Within DD-r2SCANH, CaAu2SiSe4 (space group I222) is found to have a computed smallest direct gap of 3.230 eV.
SnGeO4 (space group Cmmm) (-2.4% biaxial strain in the (100) plane) was studied in TPSS, where its hole mass (harmonic mean over directions) equals 1.306 m_e, its energy relative to the unstrained cell equals 25.34 meV/atom and its mean in-plane stress, positive in tension equals -13.55 GPa.
In$_{5}$N$_{2}$P$_{2}$Sb (space group I-4m2, No. 119) was studied in r2SCAN meta-GGA, where its lattice constant a equals 3.960 Å, its lattice constant c equals 29.05 Å, its density equals 5.728 g/cm³ and its mean distance to the nearest neighbour equals 2.387 Å.
Within PBEsol+DMFT, Ba$_{3}$CoV$_{2}$O$_{9}$ (space group P-3m1, No. 164) is found to have a largest lasting moment of a d shell in the paramagnet of 2.817 μB and a largest instantaneous moment of a d shell of 2.858 μB.
Within r2SCAN meta-GGA, Cr$_{3}$FeAl$_{4}$ (space group P4/mmm, No. 123) (remark: not the ground state) is found to have a density of states within about 0.2 eV of the Fermi level of 0.462 states/eV per atom, a spin polarisation near the Fermi level of -59.05 % and a largest spin moment on one atom of 2.829 μB.
Within rVV10, SbCl5 (space group P21/c) (at 2 GPa) is found to have a computed smallest direct gap of 1.238 eV.
Within GGA-PBEsol, CoCu$_{3}$ (space group I4/mmm, No. 139) is found to have a volume of 11.1 Å³ per atom.
Within r2SCAN+D3(BJ), SnO (space group Pmn21) (-0.5% biaxial strain in the (100) plane) is found to have a lattice constant a of 3.309 Å, a density of 5.879 g/cm³, a mean distance to the nearest neighbour of 2.121 Å, a shortest distance from O to its first shell of neighbours of 2.121 Å and a longest distance from O to its first shell of neighbours of 2.132 Å. In the lab, unstrained SnO (tetragonal, P4/nmm) shows a density of 6.45 g/cm³ (298 K).
FeIrZn4 (space group C2/m) was studied in GGA-PBEsol, where its density of states within about 0.4 eV of the Fermi level equals 0.540 states/eV per atom, its shear modulus (Hill average) equals 68.66 GPa, its Young's modulus (Hill average) equals 180.6 GPa, its highest zone-centre vibration of the computed cell equals 260.8 cm⁻¹, its largest spin moment on one atom equals 2.541 μB and its Poisson's ratio (Hill average) equals 0.315.
Within HSE06 hybrid DFT, Co4P6N12S (space group I-43m) (remark: not the ground state) is found to have a net moment of 0.52 μB per atom.
Within rVV10, C$_{8}$H$_{8}$I$_{4}$ (space group P2$_{1}$/c, No. 14) (+3% axial strain in the [010] direction) is found to have a volume of 15.3 Å³ per atom.
Within PET-OMat-S (machine-learned potential), PuPt$_{2}$Si$_{2}$ (space group P4/nmm, No. 129) (remark: not the ground state) is found to have a volume of 17.6 Å³ per atom.